{"formula": "Bi3SbTe6", "sg": "R-3m", "case": "Mn at an interstitial site, alloy with an ordered atomic arrangement", "xc": "r2SCAN+rVV10", "shortest Mn–Te bond length, q = +2 [angstrom]": 2.87}